## the gas-phase reaction Ge(OiPr)2 → Ge(OiPr) + OiPr
a collision-limit estimate on ωB97M-V//PBE0-D3(BJ) results
remark: not checked against measurements
log10 k∞ (s⁻¹), upper bound, 200 °C: -23.3
log10 k∞ (s⁻¹), upper bound, 300 °C: -15.8
log10 k∞ (s⁻¹), upper bound, 400 °C: -10.5

## the gas-phase reaction Li(NEt2) → Li + NEt2
a collision-limit estimate on ωB97M(2)//PBE0-D3(BJ) results
remark: not checked against measurements
log10 k∞ (s⁻¹), upper bound, 200 °C: -10.7
log10 k∞ (s⁻¹), upper bound, 300 °C: -6.0
log10 k∞ (s⁻¹), upper bound, 400 °C: -2.7

## gas-phase reaction NbCl4(OEt) → NbCl4 + OEt
a collision-limit estimate on ωB97M-V//PBE0-D3(BJ) results
remark: not checked against measurements; unsure, as CCSD(T) disagrees
log10 k∞ (s⁻¹), upper bound, 200 °C: -14.0
log10 k∞ (s⁻¹), upper bound, 300 °C: -8.1
log10 k∞ (s⁻¹), upper bound, 400 °C: -4.0

## the gas-phase reaction SiEt → Si + Et
a collision-limit estimate on CCSD(T)//PBE0-D3(BJ) results
remark: not checked against measurements
log10 k∞ (s⁻¹), upper bound, 200 °C: -12.6
log10 k∞ (s⁻¹), upper bound, 300 °C: -7.5
log10 k∞ (s⁻¹), upper bound, 400 °C: -3.9

## gas-phase reaction LaCp2(NMe2) → LaCp2 + NMe2
a collision-limit estimate on r2SCAN-D4//PBE0-D3(BJ) results
remark: not checked against measurements
log10 k∞ (s⁻¹), upper bound, 200 °C: -16.0
log10 k∞ (s⁻¹), upper bound, 300 °C: -9.9
log10 k∞ (s⁻¹), upper bound, 400 °C: -5.7

## gas-phase reaction NiCl2(tmeda) → NiCl2 + tmeda, tmeda: tetramethylethylenediamine
a collision-limit estimate on ωB97M(2)//PBE0-D3(BJ) results
remark: not checked against measurements
log10 k∞ (s⁻¹), upper bound, 200 °C: -7.6
log10 k∞ (s⁻¹), upper bound, 300 °C: -3.0
log10 k∞ (s⁻¹), upper bound, 400 °C: 0.2

## the gas-phase reaction TiCp(NMe2)3 → TiCp(NMe2)2 + NMe2
a collision-limit estimate on CCSD(T)//PBE0-D3(BJ) results
remark: not checked against measurements
log10 k∞ (s⁻¹), upper bound, 200 °C: -12.4
log10 k∞ (s⁻¹), upper bound, 300 °C: -6.8
log10 k∞ (s⁻¹), upper bound, 400 °C: -2.8

## gas-phase reaction Cr(CO)5(NH3) → Cr(CO)4(NH3) + CO
a collision-limit estimate on CCSD(T)//PBE0-D3(BJ) results
remark: not checked against measurements; the program warned about an electronic state
log10 k∞ (s⁻¹), upper bound, 200 °C: 2.9
log10 k∞ (s⁻¹), upper bound, 300 °C: 5.7
log10 k∞ (s⁻¹), upper bound, 400 °C: 7.6